## Sc5Te3 [P63/mcm]
DFT (LDA) results
N(E) within ~0.4 eV of EF: 0.896 states/eV per atom